Calculated properties

Compound; System; Functional; Remark; Isotropic HFCC of ⁸⁹Y [MHz]; ⁸⁹Y dipolar hyperfine coupling constant T (A∥ = A_iso + 2T) [MHz]
bixbyite yttrium(III) oxide; point defect Ni_Y, charge 0, spin 1/2, on the Y site with 6 O at a mean 2.28 Å, about Ci symmetry, nucleus: Y with 6 O at 2.24 to 2.33 Å, 3.96 Å from the atom with the most spin, mean of 2 alike; DD-PBE0 on HSE06 geometries; "hardly checked against measurements for such a metal; the isotropic part lacks core polarization"; 0.71; 0.33